Calculated properties

Crystal; Functional; Height of Zn relative to the top atomic plane of the clean surface [angstrom]; Distance of Zn from the ideal lattice position [angstrom]; Nearest Zn–Ni separation [angstrom]; Zn Bader charge [e]; Change in slab magnetic moment [Bohr magnetons]; Maximum host-atom displacement [angstrom]
Zn substituting for one Ni atom 1.7 Å beneath the (100) surface of ferromagnetic Ni; rev-vdW-DF2; -1.69; 0.00; 2.48; 0.29; -1.7; 0.05